Computed values

- Al3BP3Sb in Amm2, orthorhombic, Te on the Sb site (TeSb), 1 in 4: HSE06 hybrid DFT calculated widest gap near the Fermi level 1.278 eV, calculated gap between filled and empty levels 0.000 eV
- MgSO4(100) in I41/amd, tetragonal, 9.9 Å film: TASK ionization energy 8.23 eV
- In2Te5 in C2/m, monoclinic: r2SCAN+D3(BJ)-ATM mean electron mass 0.32 m_e
- A15 PtNb3 in Pm-3n, cubic, Pb on the Nb site (PbNb), 8.33% Pb: r2SCAN meta-GGA density of states within about 0.4 eV of the Fermi level 0.823 states/eV per atom